Computed values

Q: What does DFT (PBEsol) give for the (010) surface of TiO2-II in Pbcn (5.6 Å film) (remark: doubtful: it includes the strain energy of another functional's geometry)?
A: The surface energy is 0.98 J/m².
Experimentally, TiO2 (rutile, P42/mnm) has a mean surface energy of 2.2 J/m² (anhydrous surface).

Task: estimate the DFT (LDA) result for a (010) slab of hafnium titanium nitride HfTiN₂ in Pmmn (4.4 Å film) (remark: doubtful: it includes the strain energy of another functional's geometry).
Answer: surface energy 2.00 J/m²

Task: estimate the SevenNet-0 (machine-learned potential) result for a (112̄0) slab of Pt-Ag-Cu compound PtAgCu₃ in R3m (6.8 Å film).
Answer: surface energy 1.37 J/m²

Task: estimate the DFT (PBE) result for a (001) slab of CrB-type VB (10.4 Å film).
Answer: surface energy 3.92 J/m²

Q: What does vdW-DF-cx give for a (112̄0) slab of As1 Ga3 P2 in P3m1 (3.9 Å film) (remark: doubtful: it includes the strain energy of another functional's geometry)?
A: The surface energy is 0.74 J/m².

Q: What does DFT (PBEsol) give for the (110) surface of Cd2SSe in P4/mmm (5.5 Å film)?
A: The surface energy is 0.28 J/m².

Task: estimate the PW91 result for a (010) slab of titanium chromium hydride TiCrH in Amm2 (4.8 Å film) (remark: doubtful: it includes the strain energy of another functional's geometry).
Answer: surface energy 2.09 J/m²

Task: estimate the DFT (PBEsol) result for the (110) surface of Fe2CoNiB2 in Fmm2 (7.1 Å film).
Answer: surface energy 2.84 J/m²

Task: estimate the DFT (PBEsol) result for a (001) slab of tantalum niobium carbide TaNb₂C₃ in Immm (19.0 Å film) (remark: doubtful: it includes the strain energy of another functional's geometry).
Answer: surface energy 3.39 J/m²

Task: estimate the SevenNet-l3i5 (machine-learned potential) result for a (010) slab of C1 Hf4 N1 in Cmmm (7.6 Å film).
Answer: surface energy 1.16 J/m²

Q: What does DFT (PBEsol) give for the (100) surface of BaSrF4 in P4/nmm (8.4 Å film)?
A: The surface energy is 0.48 J/m².

Task: estimate the DFT (PBE) result for the (100) surface of PtNiGeSi in Pmn21 (10.7 Å film) (remark: doubtful: it includes the strain energy of another functional's geometry).
Answer: surface energy 1.43 J/m²

Task: estimate the RPBE result for the (001) surface of rock-salt PbTe in Fm-3m (13.1 Å film) (remark: doubtful: it includes the strain energy of another functional's geometry).
Answer: surface energy 0.06 J/m²

Task: estimate the DFT (PBEsol) result for the (100) surface of Sc2InN3 in C2/m (4.8 Å film).
Answer: surface energy 2.26 J/m²

Q: What does PET-MAD-S 1.6 (machine-learned potential) give for a (010) slab of hafnium zirconium silicide HfZrSi₂ in Pmc2₁ (5.3 Å film)?
A: The surface energy is 2.30 J/m².

Task: estimate the DFT (PBE) result for the (111) surface of Rh2P in Fm-3m (12.7 Å film) (remark: doubtful: it includes the strain energy of another functional's geometry).
Answer: surface energy 1.51 J/m²